First-principles data

At the HSE06+D3 level, C8H10 (space group Pbca, no. 61) (-3% isotropic strain within the (100) plane) shows a theoretical direct band gap of 7.146 eV.

According to PBEsol+SOC, FeNi4Zn2Sn (space group P4/mmm, no. 123) (remark: not the ground state) has a theoretical bandgap energy of 0.00 eV.

At the LDA level, CsInSe (space group P4/nmm, no. 129) shows a theoretical direct band gap of 0.385 eV.

At the r²SCAN level, Mg4Ag2Au4InPb (space group P2/m, no. 10) shows an E_form of -0.35 eV per atom.

At the optPBE-vdW level, WCrNi (space group Imma, no. 74) (+1% isotropic strain within the (010) plane) shows a volume of 12.9 Å^3/atom.

According to r²SCAN+D3(BJ)-ATM, C8H4Cl2N2 (space group C2/c, no. 15) (at 1 GPa) has a CBM effective mass of 3.28 m_0.

At the mBEEF level, SrGe2P2 (space group R-3m, no. 166) (remark: doubtful: the gap is so narrow that the bands may be crossed or inverted) shows a theoretical bandgap energy of 0.11 eV.

According to HSE06, Lu3CuGeS7 (space group P6_3, no. 173) (at 7.5 GPa) has a ΔV/V_0 of -9.139 %.